Calculations on YCo4B (P6/mmm) with r²SCAN yield a bulk modulus K of 165 GPa.